Calculated properties

Calculations on Ga7NP3As3 (space group R3m) with DFT (PBEsol) yield a mean atomic volume of 20 Å^3/atom.

With HSE06 hybrid DFT, we obtain for LuCuS2 (space group P-421m) a ΔH_f of -1.5 eV per atom.

With DFT (PBEsol), we obtain for the La-Ag-Al compound LaAg2Al2 (space group I4/mmm) (uniaxial [110] strain of +3%) a softest optical mode frequency at q = 0 (negative if unstable) of 44.68 cm⁻¹.

Calculations on the Na-In-Bi compound Na2InBi (space group Cmcm) with HSE06 hybrid DFT yield a mean atomic volume of 30 Å^3/atom.

Calculations on the potassium lutetium oxide KLuO2 (space group P63/mmc) with DFT (PBEsol) yield a static dielectric constant of 14.

With r²SCAN+D3(BJ), we obtain for MgCdZn2Te2Se2 (space group C2) (remark: doubtful: it includes the strain energy of another functional's geometry) a MgCdZn2Te4–MgCdZn2Se4 mixing energy (I-42m endmembers as reference) of 10.95 meV per atom.

Calculations on RbKCd2Cl4Br2 (space group I4/mmm) with DFT (PBEsol) yield a ΔH_f of -1.4 eV per atom.

With DFT (PBEsol), we obtain for the Fe-Zn compound Fe2Zn3 (space group P-3m1) a softest optical mode frequency at q = 0 (negative if unstable) of 69.22 cm⁻¹.